First-principles data

VWMo6 (space group Cmmm)
functional: r2SCAN
C11: 485 GPa
C12: 165 GPa
C13: 163 GPa
C22: 427 GPa
C23: 221 GPa
C33: 424 GPa

Zn2TiWO6 (space group R3, rhombohedral)
functional: r2SCAN+U
critical temperature for antiferromagnetic order: 21 K
MFA critical temperature Tc: 26 K
paramagnetic Curie temperature θp: -33 K
magnon energy bandwidth: 7.6 meV
fastest spin-wave speed: 5.3 km/s
smallest spin wave velocity: 2.7 km/s